Computed values

crystal  symmetry  method  result  lab value
Sn2O(CN2)  #56  r2SCAN shifted to the HSE06 gap  long-wavelength refractive index 2.38; clamped-ion dielectric permittivity ε(∞) 5.67; optical constant n at 589 nm 2.62; Δn (long-wavelength limit) 0.231; Δn at 589 nm 0.393; energy at which direct absorption first reaches 1 per micrometre 2.37 eV  -
Rb2K3InPb8  #166  r2SCAN shifted to the HSE06 gap + spin-orbit coupling  long-wavelength refractive index 5.47; clamped-ion dielectric permittivity ε(∞) 30.0; optical constant n at 589 nm 2.77; Δn (long-wavelength limit) 1.551; Δn at 589 nm 1.372; energy at which direct absorption first reaches 1 per micrometre 0.42 eV  -
ordered Sr2Ge0.5Si0.5  #166  r2SCAN shifted to the HSE06 gap  long-wavelength refractive index 3.15; clamped-ion dielectric permittivity ε(∞) 9.93; optical constant n at 589 nm 3.88; Δn (long-wavelength limit) 0.000; Δn at 589 nm 0.005; energy at which direct absorption first reaches 1 per micrometre 0.77 eV  -
K3LiZr3S8  #166  r2SCAN shifted to the HSE06 gap  long-wavelength refractive index 2.45; clamped-ion dielectric permittivity ε(∞) 6.00; optical constant n at 589 nm 2.78; Δn (long-wavelength limit) 0.290; Δn at 589 nm 0.524; energy at which direct absorption first reaches 1 per micrometre 1.91 eV  -
C8H10N4O4  #2  r2SCAN+rVV10 shifted to the HSE06 gap  long-wavelength refractive index 1.78; clamped-ion dielectric permittivity ε(∞) 3.18; optical constant n at 589 nm 1.84; Δn (long-wavelength limit) 0.524; Δn at 589 nm 0.615; V_d 16  -
KSrLaCl6  #163  r2SCAN+rVV10 shifted to the HSE06 gap  long-wavelength refractive index 1.61; clamped-ion dielectric permittivity ε(∞) 2.59; optical constant n at 589 nm 1.63; Δn (long-wavelength limit) 0.029; Δn at 589 nm 0.031; V_d 48  -
Ca5GeSe6  C2/m  r2SCAN+rVV10 shifted to the HSE06 gap  long-wavelength refractive index 2.50; clamped-ion dielectric permittivity ε(∞) 6.23; optical constant n at 589 nm 2.67; Δn (long-wavelength limit) 0.004; Δn at 589 nm 0.006; V_d 11  -
CsLiTlBr3  #11  r2SCAN+rVV10 shifted to the HSE06 gap  long-wavelength refractive index 1.77; clamped-ion dielectric permittivity ε(∞) 3.13; optical constant n at 589 nm 1.82; Δn (long-wavelength limit) 0.036; Δn at 589 nm 0.042; V_d 24  -
K2CaThSe4  #10  r2SCAN+rVV10 shifted to the HSE06 gap  long-wavelength refractive index 2.22; clamped-ion dielectric permittivity ε(∞) 4.94; optical constant n at 589 nm 2.35; Δn (long-wavelength limit) 0.118; Δn at 589 nm 0.153; V_d 12  -
Na4ScPu3S8  R-3m  r2SCAN shifted to the HSE06 gap  long-wavelength refractive index 2.34; clamped-ion dielectric permittivity ε(∞) 5.48; optical constant n at 589 nm 2.79; Δn (long-wavelength limit) 0.306; Δn at 589 nm 0.714; energy at which direct absorption first reaches 1 per micrometre 2.12 eV  -
TeF4  #19  r2SCAN+rVV10 shifted to the HSE06 gap  long-wavelength refractive index 1.68; clamped-ion dielectric permittivity ε(∞) 2.82; optical constant n at 589 nm 1.70; Δn (long-wavelength limit) 0.086; Δn at 589 nm 0.095; V_d 38  -
KAuC2  #123  r2SCAN shifted to the HSE06 gap  long-wavelength refractive index 2.01; clamped-ion dielectric permittivity ε(∞) 4.06; optical constant n at 589 nm 2.15; Δn (long-wavelength limit) 0.717; Δn at 589 nm 0.925; energy at which direct absorption first reaches 1 per micrometre 3.23 eV  -
Pr(OH)2Cl  #11  r2SCAN shifted to the HSE06 gap  long-wavelength refractive index 1.81; clamped-ion dielectric permittivity ε(∞) 3.26; optical constant n at 589 nm 1.83; Δn (long-wavelength limit) 0.020; Δn at 589 nm 0.020; V_d 50  -
Lu5Re2O12  #12  r2SCAN shifted to the HSE06 gap  long-wavelength refractive index 2.91; clamped-ion dielectric permittivity ε(∞) 8.45; optical constant n at 589 nm 2.95; Δn (long-wavelength limit) 1.635; Δn at 589 nm 1.810; energy at which direct absorption first reaches 1 per micrometre 0.62 eV  -
CsCuPo  #12  r2SCAN+rVV10 shifted to the HSE06 gap  long-wavelength refractive index 2.57; clamped-ion dielectric permittivity ε(∞) 6.60; optical constant n at 589 nm 2.84; Δn (long-wavelength limit) 0.615; Δn at 589 nm 0.747; energy at which direct absorption first reaches 1 per micrometre 0.97 eV  -
LiAcHf2N4  #63  r2SCAN shifted to the HSE06 gap  long-wavelength refractive index 2.81; clamped-ion dielectric permittivity ε(∞) 7.92; optical constant n at 589 nm 3.18; Δn (long-wavelength limit) 0.180; Δn at 589 nm 0.634; energy at which direct absorption first reaches 1 per micrometre 1.65 eV  -
CsRb2Au3Sb2  #166  r2SCAN+rVV10 shifted to the HSE06 gap  long-wavelength refractive index 2.94; clamped-ion dielectric permittivity ε(∞) 8.63; optical constant n at 589 nm 3.92; Δn (long-wavelength limit) 0.035; Δn at 589 nm 0.011; energy at which direct absorption first reaches 1 per micrometre 1.70 eV  -
Ba2As3  #14  r2SCAN+rVV10 shifted to the HSE06 gap  long-wavelength refractive index 3.28; clamped-ion dielectric permittivity ε(∞) 10.8; optical constant n at 589 nm 3.77; Δn (long-wavelength limit) 0.279; Δn at 589 nm 0.477; energy at which direct absorption first reaches 1 per micrometre 1.43 eV  -
cuprorivaite (CaCuSi4O10)  -  r2SCAN shifted to the HSE06 gap  long-wavelength refractive index 1.57; clamped-ion dielectric permittivity ε(∞) 2.48; optical constant n at 589 nm 1.59; Δn (long-wavelength limit) 0.030; Δn at 589 nm 0.033; V_d 74  refractive index = 1.636 (cuprorivaite, at 589 nm)
C14H10O4N2  P-1  r2SCAN+rVV10 shifted to the HSE06 gap  long-wavelength refractive index 1.93; clamped-ion dielectric permittivity ε(∞) 3.72; optical constant n at 589 nm 2.05; Δn (long-wavelength limit) 0.816; Δn at 589 nm 1.037; energy at which direct absorption first reaches 1 per micrometre 3.27 eV  -
C2H2CdIN3S  #60  r2SCAN+rVV10 shifted to the HSE06 gap  long-wavelength refractive index 1.96; clamped-ion dielectric permittivity ε(∞) 3.85; optical constant n at 589 nm 2.02; Δn (long-wavelength limit) 0.145; Δn at 589 nm 0.163; V_d 21  -
C11H10BrNO2  #4  r2SCAN+rVV10 shifted to the HSE06 gap  long-wavelength refractive index 1.80; clamped-ion dielectric permittivity ε(∞) 3.23; optical constant n at 589 nm 1.85; Δn (long-wavelength limit) 0.319; Δn at 589 nm 0.358; V_d 21  -
AcAgHg2F8  I-4m2  r2SCAN shifted to the HSE06 gap  long-wavelength refractive index 1.67; clamped-ion dielectric permittivity ε(∞) 2.79; optical constant n at 589 nm 1.69; Δn (long-wavelength limit) 0.002; Δn at 589 nm 0.003; energy at which direct absorption first reaches 1 per micrometre 3.61 eV  -
laurionite (Pb(OH)Cl)  -  r2SCAN shifted to the HSE06 gap + spin-orbit coupling  long-wavelength refractive index 2.09; clamped-ion dielectric permittivity ε(∞) 4.36; optical constant n at 589 nm 2.16; Δn (long-wavelength limit) 0.056; Δn at 589 nm 0.069; V_d 19  -
CrSnF4  #109  r2SCAN+U shifted to the HSE06 gap  long-wavelength refractive index 1.73; clamped-ion dielectric permittivity ε(∞) 3.00; optical constant n at 589 nm 1.78; Δn (long-wavelength limit) 0.042; Δn at 589 nm 0.048; V_d 20  -
YScSe3  #161  r2SCAN+rVV10 shifted to the HSE06 gap  long-wavelength refractive index 2.67; clamped-ion dielectric permittivity ε(∞) 7.11; optical constant n at 589 nm 2.98; Δn (long-wavelength limit) 0.000; Δn at 589 nm 0.030; energy at which direct absorption first reaches 1 per micrometre 2.58 eV  -
C14H14ClNO5  #4  r2SCAN+rVV10 shifted to the HSE06 gap  long-wavelength refractive index 1.70; clamped-ion dielectric permittivity ε(∞) 2.90; optical constant n at 589 nm 1.74; Δn (long-wavelength limit) 0.228; Δn at 589 nm 0.255; V_d 28  -
MgHfN2  #166  r2SCAN shifted to the HSE06 gap  long-wavelength refractive index 2.59; clamped-ion dielectric permittivity ε(∞) 6.71; optical constant n at 589 nm 2.74; Δn (long-wavelength limit) 0.198; Δn at 589 nm 0.232; energy at which direct absorption first reaches 1 per micrometre 3.47 eV  -
C14H12N4  P-1  r2SCAN+rVV10 shifted to the HSE06 gap  long-wavelength refractive index 1.83; clamped-ion dielectric permittivity ε(∞) 3.36; optical constant n at 589 nm 1.90; Δn (long-wavelength limit) 0.332; Δn at 589 nm 0.379; V_d 15  -
Na4FeCl6F  #216  r2SCAN+U+rVV10 shifted to the HSE06 gap  long-wavelength refractive index 1.59; clamped-ion dielectric permittivity ε(∞) 2.52; optical constant n at 589 nm 1.64; V_d 13; energy at which direct absorption first reaches 1 per micrometre 3.28 eV; calculated E_onset − E_g 0.05 eV  -
BaMnS2  #129  r2SCAN+rVV10 shifted to the HSE06 gap  long-wavelength refractive index 2.41; clamped-ion dielectric permittivity ε(∞) 5.82; optical constant n at 589 nm 2.63; Δn (long-wavelength limit) 0.094; Δn at 589 nm 0.166; energy at which direct absorption first reaches 1 per micrometre 2.45 eV  -
RbLiPaBr6  #163  r2SCAN+rVV10 shifted to the HSE06 gap  long-wavelength refractive index 1.69; clamped-ion dielectric permittivity ε(∞) 2.86; optical constant n at 589 nm 1.72; Δn (long-wavelength limit) 0.013; Δn at 589 nm 0.014; V_d 39  -